{"formula": "KZr2ON2", "sg": "P3m1", "xc": "r2SCAN", "ΔE_f [eV per atom]": -1.98}
{"formula": "trigonal Ba3MgSi2O8", "sg": "No. 147", "case": "(10-10) face", "xc": "r2SCAN", "E_surf [J/m2]": 0.89}
{"formula": "rhombohedral KLi2Pt6Al12 intermetallic", "sg": "No. 166", "xc": "r2SCAN", "ΔE_f [eV per atom]": -0.89}
{"formula": "cubic Pt21As8 (platinum arsenide)", "sg": "No. 225", "xc": "r2SCAN+rVV10", "ΔE_f [eV per atom]": 0.00}
{"formula": "triclinic K12Zn5GeS12", "sg": "No. 1", "xc": "r2SCAN", "self-trapping energy for holes [eV]": 0.88, "ε_STH − ε_VBM [eV]": 1.83}
{"formula": "Sc15Hf7Al13C28", "sg": "R3", "xc": "r2SCAN", "density [g/cm3]": 5.59, "E_hull (compound itself excluded from the hull) [meV per atom]": 38, "cohesive energy [eV per atom]": 6.46, "density of states at the Fermi energy [per eV per atom]": 0.11}
{"formula": "orthorhombic GaCrSiO5", "sg": "No. 62", "xc": "r2SCAN", "elastic shear modulus [GPa]": 74, "E [GPa]": 192}
{"formula": "Bi2MoO5Cl2", "sg": "P2/c", "xc": "r2SCAN+rVV10", "density [g/cm3]": 6.64, "E_hull (compound itself excluded from the hull) [meV per atom]": 65, "cohesive energy [eV per atom]": 4.47}
{"formula": "tetragonal lithium yttrium fluoride", "sg": "No. 88", "xc": "r2SCAN, with faces that a learned potential relaxed and DFT didn't", "5 nm particle formation energy from slabs optimized with a machine learning potential rather than DFT [eV per atom]": -3.990}
{"formula": "tetragonal KPtGa6 intermetallic", "sg": "No. 129", "case": "(101) face", "xc": "r2SCAN", "E_surf [J/m2]": 0.78}
{"formula": "tetragonal VW4Ge2Si", "sg": "No. 140", "xc": "PBEsol", "K_0 [GPa]": 262}
{"formula": "orthorhombic ScSbO4", "sg": "No. 30", "xc": "r2SCAN+rVV10", "electron effective mass for density of states calculations [m₀]": 0.55, "DOS effective mass m_d* for holes [m₀]": 6.98, "minimum CB to CB+1 separation ΔE_min around the CBM [eV]": 2.08, "smallest principal value of the conduction-band effective mass tensor [m₀]": 0.44, "heaviest principal electron mass [m₀]": 0.86, "energy separation between the CBM and the opposite-spin conduction band edge [eV]": 0.00}